Computed values

BiGaNi2Hf2 (space group I-42d, #122) was studied in PET-OMat-S (machine-learned potential) (remark: without LO-TO splitting), where its ω_max(Γ) equals 240 cm^-1. Within HSE12, LaB4C4 (space group P-6m2) (remark: doubtful: it includes the strain energy of another functional's geometry) is found to have a mixing energy relative to LaC8 and LaB8 in the P6/mmm structure of -407.3 meV/atom. Within PET-OMat-S (machine-learned potential), the (001) face of Cd2MgSSe2 (space group Immm, #71) (11.7 Å film) is found to have a surface energy of 0.4 J m-2. Within DFT-HSE06, RhIr (space group Pmmn, #59) (remark: doubtful: it includes the strain energy of another functional's geometry) is found to have a formation enthalpy of 0.0 eV atom⁻¹.